Relaxed structures from a DFT study of CF2 adsorbed on Pt(111)

They can include metastable forms and reference structures, such as a clean host or a free molecule. Learned potentials proposed many of the starting structures, and made any amorphous part.

A slab (CF2Pt76), relaxed in rev-vdW-DF2 with the first 38 atoms held:
79
Lattice="12.1874 0 0 -6.0937 10.5546 0 0 0 22.5" pbc="T T F"
Pt 0 0 6
Pt 4.811 0.555 6
Pt 9.622 1.111 6
Pt 2.245 1.667 6
Pt 7.056 2.222 6
Pt -0.321 2.777 6
Pt 4.49 3.333 6
Pt 9.301 3.889 6
Pt 1.924 4.444 6
Pt 6.735 5 6
Pt -0.641 5.555 6
Pt 4.169 6.111 6
Pt -3.207 6.666 6
Pt 1.604 7.222 6
Pt 6.414 7.777 6
Pt -0.962 8.333 6
Pt 3.849 8.888 6
Pt -3.528 9.444 6
Pt 1.283 9.999 6
Pt 3.207 0.37 8.283
Pt 8.018 0.926 8.283
Pt 0.641 1.481 8.283
Pt 5.452 2.037 8.283
Pt 10.263 2.592 8.283
Pt 2.886 3.148 8.283
Pt 7.697 3.703 8.283
Pt 0.321 4.259 8.283
Pt 5.132 4.814 8.283
Pt -2.245 5.37 8.283
Pt 2.566 5.925 8.283
Pt 7.377 6.481 8.283
Pt 0 7.036 8.283
Pt 4.811 7.592 8.283
Pt -2.566 8.147 8.283
Pt 2.245 8.703 8.283
Pt -5.132 9.258 8.283
Pt -0.321 9.814 8.283
Pt 4.49 10.369 8.283
Pt 1.584 0.191 10.543
Pt 3.851 1.849 10.543
Pt 1.281 2.955 10.536
Pt -1.274 4.073 10.528
Pt 3.552 4.613 10.541
Pt 8.338 5.189 10.528
Pt 0.976 5.732 10.534
Pt 5.781 6.284 10.538
Pt -1.601 6.853 10.538
Pt 3.219 7.403 10.539
Pt -4.174 7.971 10.535
Pt 0.647 8.511 10.52
Pt 5.449 9.077 10.541
Pt -1.923 9.635 10.539
Pt 6.422 0.754 10.562
Pt 11.184 1.298 10.594
Pt 8.658 2.398 10.57
Pt 6.127 3.483 10.595
Pt 2.896 10.197 10.561
Pt 12.171 0.021 12.846
Pt 4.811 0.56 12.836
Pt 2.258 1.677 12.833
Pt -0.294 2.796 12.836
Pt 4.523 3.33 12.849
Pt 9.342 3.976 12.779
Pt 1.949 4.45 12.827
Pt 6.745 5.027 12.838
Pt -0.615 5.574 12.826
Pt 4.186 6.107 12.835
Pt -3.207 6.705 12.826
Pt 1.621 7.208 12.827
Pt 6.413 7.801 12.832
Pt -0.967 8.34 12.829
Pt 3.854 8.887 12.834
Pt -3.534 9.461 12.828
Pt 1.262 9.935 12.776
Pt 9.621 1.147 13.039
Pt 7.089 2.241 13.038
C 8.342 1.663 14.547
F 7.913 0.67 15.359
F 8.762 2.636 15.384

A slab (CF2Pt76), relaxed in rev-vdW-DF2 with the first 38 atoms held:
79
Lattice="12.1874 0 0 -6.0937 10.5546 0 0 0 22.5" pbc="T T F"
Pt 0 0 6
Pt 4.811 0.555 6
Pt 9.622 1.111 6
Pt 2.245 1.667 6
Pt 7.056 2.222 6
Pt -0.321 2.777 6
Pt 4.49 3.333 6
Pt 9.301 3.889 6
Pt 1.924 4.444 6
Pt 6.735 5 6
Pt -0.641 5.555 6
Pt 4.169 6.111 6
Pt -3.207 6.666 6
Pt 1.604 7.222 6
Pt 6.414 7.777 6
Pt -0.962 8.333 6
Pt 3.849 8.888 6
Pt -3.528 9.444 6
Pt 1.283 9.999 6
Pt 3.207 0.37 8.283
Pt 8.018 0.926 8.283
Pt 0.641 1.481 8.283
Pt 5.452 2.037 8.283
Pt 10.263 2.592 8.283
Pt 2.886 3.148 8.283
Pt 7.697 3.703 8.283
Pt 0.321 4.259 8.283
Pt 5.132 4.814 8.283
Pt -2.245 5.37 8.283
Pt 2.566 5.925 8.283
Pt 7.377 6.481 8.283
Pt 0 7.036 8.283
Pt 4.811 7.592 8.283
Pt -2.566 8.147 8.283
Pt 2.245 8.703 8.283
Pt -5.132 9.258 8.283
Pt -0.321 9.814 8.283
Pt 4.49 10.369 8.283
Pt 1.61 0.181 10.541
Pt 6.42 0.738 10.541
Pt 11.231 1.295 10.539
Pt 3.854 1.852 10.532
Pt 8.663 2.408 10.538
Pt 1.295 2.963 10.535
Pt 6.099 3.518 10.54
Pt -1.277 4.073 10.539
Pt 8.335 5.188 10.533
Pt 0.969 5.738 10.541
Pt -1.599 6.849 10.54
Pt -4.171 7.954 10.535
Pt 0.654 8.513 10.535
Pt 5.457 9.071 10.541
Pt -1.917 9.624 10.535
Pt 2.89 10.18 10.531
Pt 3.541 4.648 10.586
Pt 5.743 6.291 10.608
Pt 3.224 7.387 10.588
Pt 0.018 0.015 12.835
Pt 4.827 0.547 12.834
Pt 9.635 1.133 12.833
Pt 2.258 1.669 12.833
Pt 7.074 2.223 12.836
Pt -0.312 2.785 12.832
Pt 4.512 3.292 12.816
Pt 9.325 3.894 12.832
Pt 1.913 4.427 12.825
Pt 6.793 4.985 12.833
Pt -0.631 5.564 12.836
Pt -3.185 6.672 12.836
Pt 1.583 7.245 12.828
Pt 6.464 7.816 12.832
Pt -0.954 8.344 12.834
Pt 3.858 8.945 12.817
Pt -3.502 9.451 12.832
Pt 1.297 10.009 12.835
Pt 4.208 6.121 13.045
C 4.134 6.11 14.915
F 4.248 5.06 15.69
F 3.974 7.155 15.69

A slab (CF2Pt76), relaxed in rev-vdW-DF2 with the first 38 atoms held:
79
Lattice="12.1874 0 0 -6.0937 10.5546 0 0 0 22.5" pbc="T T F"
Pt 0 0 6
Pt 4.811 0.555 6
Pt 9.622 1.111 6
Pt 2.245 1.667 6
Pt 7.056 2.222 6
Pt -0.321 2.777 6
Pt 4.49 3.333 6
Pt 9.301 3.889 6
Pt 1.924 4.444 6
Pt 6.735 5 6
Pt -0.641 5.555 6
Pt 4.169 6.111 6
Pt -3.207 6.666 6
Pt 1.604 7.222 6
Pt 6.414 7.777 6
Pt -0.962 8.333 6
Pt 3.849 8.888 6
Pt -3.528 9.444 6
Pt 1.283 9.999 6
Pt 3.207 0.37 8.283
Pt 8.018 0.926 8.283
Pt 0.641 1.481 8.283
Pt 5.452 2.037 8.283
Pt 10.263 2.592 8.283
Pt 2.886 3.148 8.283
Pt 7.697 3.703 8.283
Pt 0.321 4.259 8.283
Pt 5.132 4.814 8.283
Pt -2.245 5.37 8.283
Pt 2.566 5.925 8.283
Pt 7.377 6.481 8.283
Pt 0 7.036 8.283
Pt 4.811 7.592 8.283
Pt -2.566 8.147 8.283
Pt 2.245 8.703 8.283
Pt -5.132 9.258 8.283
Pt -0.321 9.814 8.283
Pt 4.49 10.369 8.283
Pt 1.618 0.181 10.536
Pt 6.418 0.74 10.54
Pt 11.233 1.294 10.535
Pt 3.852 1.848 10.531
Pt 8.665 2.405 10.541
Pt 1.289 2.962 10.541
Pt 6.098 3.519 10.539
Pt -1.278 4.075 10.532
Pt 3.531 4.632 10.538
Pt 8.348 5.185 10.534
Pt 0.967 5.742 10.54
Pt 5.777 6.298 10.539
Pt 3.202 7.413 10.534
Pt -4.163 7.962 10.541
Pt 5.457 9.074 10.54
Pt 2.886 10.178 10.533
Pt -1.592 6.868 10.581
Pt 0.612 8.514 10.607
Pt -1.906 9.607 10.595
Pt 0.008 0.017 12.834
Pt 4.819 0.621 12.82
Pt 9.648 1.125 12.831
Pt 2.258 1.682 12.835
Pt 7.073 2.243 12.835
Pt -0.305 2.775 12.834
Pt 4.501 3.361 12.833
Pt 9.313 3.897 12.832
Pt 1.94 4.451 12.836
Pt 6.741 5.011 12.831
Pt -0.621 5.522 12.815
Pt 4.191 6.121 12.832
Pt -3.221 6.654 12.82
Pt 1.657 7.214 12.836
Pt 6.423 7.792 12.836
Pt 3.869 8.899 12.835
Pt -3.551 9.472 12.834
Pt 1.334 10.044 12.828
Pt -0.929 8.358 13.046
C -0.989 8.339 14.915
F -1.1 7.281 15.681
F -0.915 9.386 15.7
